1. TiSiSb, (100) film, about 9 Å thick (on the ordered crystal's own axes): PBEsol mean density of states in a window of roughly ±0.2 eV centred on E_F 0.730 states/eV per atom
2. cubic CdCaRb2F6 (Fm-3m), point defect In_Cd, 1 in every 4 substituted: r2SCAN cell parameter a 8.898 angstrom, doped-site bond distance d_avg, averaged over the 6 nearest neighbours 2.250 angstrom, relative change in volume per atom 1.195 %
3. monoclinic SnHgAg2SSe3 (Cm), point defect Ga_Hg, 1 in every 4 substituted: r2SCAN substitution energy E_sub -0.50 eV
4. orthorhombic GaNi5FeMn (Amm2): LDA (remark: doubtful: it includes the strain energy of another functional's geometry) excess enthalpy over a mechanical mixture of P-6m2 MnFe6Ga and P-6m2 MnNi6Ga 38.90 meV/atom
5. (10-10)-oriented hexagonal AlNiYb surface (P-62m), thickness t = 5.7 Å: PBEsol (remark: doubtful) mean density of states in a window of roughly ±0.2 eV centred on E_F 2.008 states/eV per atom
6. (001)-oriented orthorhombic ZnAu8Hf2 surface (Immm), thickness t = 12.7 Å: HSE06 (remark: doubtful: it includes the strain energy of another functional's geometry) γ_surf 1.45 J/m²
7. tetragonal Ba3SiO5 (I4/mcm), point defect Cr_Si, 1 in every 4 substituted: PBEsol substitution energy E_sub 3.63 eV
8. (100)-oriented monoclinic AgPd8Fe2 surface (C2/m), thickness t = 6.6 Å: r2SCAN net magnetization 0.87 Bohr magnetons per atom
9. monoclinic NbTaFeO6 (Cm): r2SCAN average electron effective mass 1.81 m_e
10. (010)-oriented monoclinic AgCa5 surface (C2/m), thickness t = 7.7 Å: vdW-DF2 mean density of states in a window of roughly ±0.2 eV centred on E_F 0.850 states/eV per atom
11. (100)-oriented tetragonal CoIrCaSi2 surface (I-4m2), thickness t = 7.9 Å: LDA computed bandgap energy 0.00 eV
12. (110)-oriented tetragonal CuRh3Sc4 surface (P4/mmm), thickness t = 4.5 Å: r2SCAN average nearest-neighbor distance ⟨d_NN⟩ 2.614 angstrom, vertical distance between the film's topmost and bottommost nuclei 2.342 angstrom, minimum interatomic distance 2.584 angstrom
13. Sr2MnSi2O7 (P-421m): HSE12s computed largest spacing between adjacent energy levels near the Fermi level 4.484 eV, computed highest occupied to lowest unoccupied eigenvalue gap 4.484 eV, maximum spin magnetic moment on a single atom 4.314 μ_B
14. (11-20)-oriented rhombohedral TlKI2 surface (R-3m), thickness t = 7.4 Å: HSE06 computed lowest direct band-gap energy E_dir 3.254 eV
15. Rb2H2SeO2Cl4 (Cmc21), neutral H interstitial, 44-atom cell: LDA total magnetic moment per cell 1 μ_B, maximum spin magnetic moment on a single atom 0.487 μ_B
16. (110)-oriented tetragonal Zn2PdTa surface (P4/mmm), thickness t = 6.1 Å: HSE06 (remark: doubtful: the k-mesh, or the interpolation on it, may be too coarse) mean density of states in a window of roughly ±0.2 eV centred on E_F 0.612 states/eV per atom